Simulation summary

[HSE06 ΔSCF on r²SCAN geometries] amorphous In-Ga-Zn oxide (In:Ga:Zn = 4:1:1), hydroxyl's O at interstitial H (charge +1) (remark: a learned potential made the glass; some sites aren't minima in HSE06; some sites include a lasting rearrangement of the glass): O 1s ΔBE spread (1σ over 16 sites) = 0.42 eV
[PBE0-D3(BJ)/SMD//B3LYP-D4 with no outer waters and a literature proton hydration energy] [NbOCl(OH)2(H2O)2] = [NbOCl(OH)3(H2O)]⁻ + H⁺ in aqueous solution (remark: the same calculation in ωB97M-V/SMD missed its lab check; the method's mean absolute error on like measurements is 4.1 log units): ionisation constant pKa at 25 °C = 5.4
[rev-vdW-DF2//r²SCAN+rVV10] bare Cu(111), reaction [CH3S]* + Hf(NMe2)4 → NMe2* + [CH3S]Hf(NMe2)3 (Hf(NMe2)4 = tetrakis(dimethylamido)hafnium) at a full inhibitor layer of methanethiol (bound by MeSH → CH3S* + ½ H2; 6.1 per nm²), 1.48 nm² cell (remark: not checked against measurements): reaction energy from the separated reactants to the adsorbed products = 1.44 eV
[r²SCAN] amorphous InGaZnO4 quenched at 270 K/ps, Ga atom (bonded to 4 O at 1.83 to 1.88 Å), defect-free, quenched sample 7 (remark: such values missed their lab check; a learned potential made the glass): NQCC C_Q for Ga-71 = 14.4 MHz, electric field gradient asymmetry parameter = 0.51
[LDA] ZrO2, polar orthorhombic phase (Pca21), (111) film at 0% biaxial strain, single domain, axis 1 the long one and 3 along the polarization as counted from fluorite (remark: not checked against measurements): piezoelectric coefficient e33 = -1.78 C/m2, piezoelectric coefficient e31 = -1.21 C/m2, piezoelectric coefficient e32 = -1.72 C/m2, piezoelectric coefficient e15 = -0.19 C/m2, piezoelectric coefficient e24 = 0.77 C/m2
[r²SCAN on HSE06 geometries] wurtzite ZnO, Sn(Zn)-v(Zn), charge +1, spin 1/2, about C1 symmetry, nucleus: Sn with 5 O at 1.92 to 2.28 Å, part of the defect, 4.41 Å from the atom with the most spin: spin density integrated over the atom's Voronoi cell = 0.000 electrons
[RPBE//rev-vdW-DF2] reaction Rh(hfac)(CO)2* + O* → Rh(hfac)(CO)* + CO2* on Rh(211), hfac: hexafluoroacetylacetonate (remark: the saddle is only one stage's, and another may be higher; DFT didn't follow the whole path): Ea relative to separately adsorbed reactants = 1.76 eV
[HSE] H_i near the interfaces of Hf0.5Zr0.5O2 with a SiO2 interlayer on Si(001), 1.5 Å into the amorphous Hf0.5Zr0.5O2 from interface 3, the second interface of SiO2 with Hf0.5Zr0.5O2, bonded to 1 O at charge +1, bonded to 1 Hf at charge -1 (remark: one site in one model; one charge is only metastable; this method missed its lab check; includes rebonding): offset ΔQ of the potential energy minima in the configuration coordinate diagram, 0/-1 = 11.4 amu^½ Å
[RPBE//rev-vdW-DF2] reaction Ru(Cp)* + O* → Ru(cyclo[CCHCHCHCH])* + OH* on Ru(10-15) (remark: the barrier may be far too high, as the path may not begin at the reactant's lowest pose): Ea relative to separately adsorbed reactants = 1.57 eV
[HSE] beta-Si3N4 (P63/m), B on Si's site next to a vacancy of N, charge +1, spin 1/2, on the N site with 3 Si at a mean 1.73 Å, about Cs symmetry, nucleus: B with 3 N at 1.47 to 1.50 Å, part of the defect, 3.67 Å from the atom with the most spin (remark: this charge is never the stable one; in a test radical the isotropic part was over 25% off the all-electron value): isotropic hyperfine parameter a for ¹¹B = -0.02 MHz, dipolar hyperfine coupling T of ¹¹B (A∥ = a_iso + 2T) = 0.61 MHz
[r²SCAN] Pd (Fm-3m, No. 225), intrinsic-type stacking fault on the (111) plane, under 3% tensile strain along the plane's normal, counting the work against that constant stress (remark: not checked against measurements): fault energy per unit area = 124 mJ/m²
[harmonic transition-state theory on rev-vdW-DF2] surface reaction SiF2I* → SiFI* + F* on the Si-terminated PtSi(011) surface (axes b < a < c) (remark: this method missed its lab check on barriers): log10(k1/s⁻¹), forward step, T = 200 °C = 6.7, log10(k1/s⁻¹), forward step, T = 300 °C = 7.7, log10(k1/s⁻¹), forward step, T = 400 °C = 8.5, log10 of the reverse reaction rate per site in s⁻¹ at unit coverages and 300 °C = 5.3
[r²SCAN] alpha-quartz SiO2 (P3221, No. 154), Sn(Si)-O(i), charge +2, C1 symmetry, atom: the defect's O, with 1 O as neighbours: Einstein frequency along the stiffest axis (all other atoms fixed) = 1051 1/cm, middle principal Einstein frequency of the atom with the rest of the lattice held fixed = 216 1/cm, lowest vibrational wavenumber from the single-atom partial Hessian (all other atoms frozen) = 97 1/cm
[scalar-relativistic PBE0] F–Sb pair (neutral atoms, isolated), lowest electronic state found, classical scattering by the repulsive part of the potential, by centre-of-mass energy (remark: not checked against measurements): momentum transfer cross-section σmt at a collision energy of 100 eV = 3.24 Å², momentum transfer cross-section σmt at a collision energy of 300 eV = 1.95 Å², momentum transfer cross-section σmt at a collision energy of 1000 eV = 0.957 Å², momentum transfer cross-section σmt at a collision energy of 3000 eV = 0.445 Å²
[B3LYP-D4/C-PCM] the first transition state in the aqueous cleavage of the Si-O bond of Si(OCH3)2(CH2OC(O)(CH2CH2CH3))-OCH3 by acid hydrolysis with H3O⁺, 3 further explicit waters, etchant at 1 mol/L, associative path; at this point: Si-O forms and H transfer: Si–O distance to the leaving group = 1.633 Å, unsigned wavenumber of the imaginary mode = 171 1/cm, Si-O distance (forming bond) = 2.334 Å, angle between the incoming and leaving groups at the reaction center = 81 °
[r²SCAN] Si (Fd-3m, No. 227), F_i at the interstitial-type Frank partial, Burgers vector 1/3⟨111⟩, line along ⟨110⟩, fault plane (111), core structure: 5/7 ring, with every atom fourfold, one defect per 15.4 Å of line (remark: this method missed its lab check): defect–dislocation interaction energy at defect charge q = +1, with attraction counted as positive = 1.19 eV, defect–dislocation interaction energy at defect charge q = -1, with attraction counted as positive = 1.22 eV
[r²SCAN] wurtzite GaN (P63mc), F on N's site next to a vacancy of Ga, charge -1 (remark: such values missed their lab check, which had only other elements): initial-state Ga 2p core-level binding-energy shift relative to the perfect crystal, averaged over 2 atoms 2.5 Å from the defect center = 0.51 eV, Ga 2p binding energy shift relative to defect-free bulk in the initial-state approximation (single atom 2.6 Å from the defect centre) = 0.49 eV, initial-state Ga 2p core-level binding-energy shift relative to the perfect crystal, averaged over 2 atoms 3.3 Å from the defect center = -0.80 eV, initial-state Ga 2p core-level binding-energy shift relative to the perfect crystal, averaged over 2 atoms 3.8 Å from the defect center = -0.84 eV, initial-state Ga 2p core-level binding-energy shift relative to the perfect crystal, averaged over 2 atoms 4.1 Å from the defect center = -0.87 eV
[r²SCAN+rVV10] antipolar Pbca HfO2 (010) slab in vacuum (8 cation layers), indexed on a 10.0 × 5.2 × 5.0 Å cell, bare (remark: not checked against measurements; the k-mesh can miss a band edge): Eea relative to the bulk conduction-band edge (mean of both sides) = 4.38 eV
[optB88-vdW//rev-vdW-DF2] Mo(N(CH3)2) adsorbed on Si-terminated tetragonal MoSi2(112) (remark: the same calculation in rev-vdW-DF2 missed its lab check): ΔE_form (ref. Mo(s), CH4(g), NH3(g), H2(g)) = 0.97 eV
[binary-encounter-Bethe (BEB) theory on Hartree-Fock orbitals with an ωB97M-V threshold] gaseous SnMe(NMe2)2, name: bis(dimethylamido)(methyl)tin (remark: not checked against measurements; its ionization threshold is unsure): total electron-impact ionization cross section at 50 eV = 21.4 Å², total electron-impact ionization cross section at 70 eV = 22.6 Å², total electron-impact ionization cross section at 100 eV = 21.8 Å², total electron-impact ionization cross section at 200 eV = 17.1 Å², total electron-impact ionization cross section at 500 eV = 9.93 Å², total electron-impact ionization cross section at 1000 eV = 5.99 Å²
[HSE06 on r²SCAN geometries] amorphous indium zinc oxide with an atomic In:Zn ratio of 1:3, Zn atom (bonded to 4 O; 3.03 Å from the defect) at an O vacancy holding two H (charge +2; as one H on metal and a hydroxyl; the missing O was bonded to 1 In and 3 Zn; nearest metals Zn at 1.9 Å, Zn at 1.9 Å, In at 2.4 Å, Zn at 2.5 Å and Zn at 3.0 Å) (remark: such values missed their lab check; a learned potential made the glass): C_Q (e²qQ/h) of ⁶⁷Zn = 8.5 MHz
[rev-vdW-DF2//r²SCAN+rVV10] Si0.5Ge0.5(100) 2×1 with a single F bonded to each dimer atom, etch step (*Ge)2(*SiF)GeF + F(g) → (*Ge)(*SiF)GeF2 + *Ge• (F• breaking the Ge-Ge back bond), 1.22 nm² cell (remark: not checked against measurements; its electronic state is in doubt; one random arrangement of the alloy): ΔE from the separated reactants to the product = -3.36 eV
[rev-vdW-DF2//r²SCAN+rVV10] clean (110) surface of tungsten, reaction Hf(NMe2)4 → Hf(NMe2)3* + NMe2* (Hf(NMe2)4 = tetrakis(dimethylamido)hafnium) at a full inhibitor layer of butanal (bound by butanal → C4H7O* + ½ H2; 4.0 per nm²), less one molecule per cell,, 1.48 nm² cell (remark: not checked against measurements): energy of the transition state with respect to the separated reactants = -0.40 eV, activation energy from the adsorbed state = 0.53 eV, ETS(inhibited) − ETS(uninhibited), each at its best site = 2.60 eV, reaction energy from the separated reactants to the adsorbed products = -0.74 eV
[B3LYP-D4/C-PCM with no outer waters] water-solvated [RuO(HO2)2(O2)(H2O)] complex, trigonal bipyramidal, triplet, ligand bound by 3 O, protonated at O ×2; ligand, in any protonation state: peroxide (remark: a ligand is largely a radical, so the oxidation state is only formal): shortest Ru–O bond distance to the ligand = 1.869 Å, longest bond length from Ru to the ligand's O = 2.035 Å, Ru–O_oxo distance = 1.689 Å, bond length R(Ru–OH₂) = 2.145 Å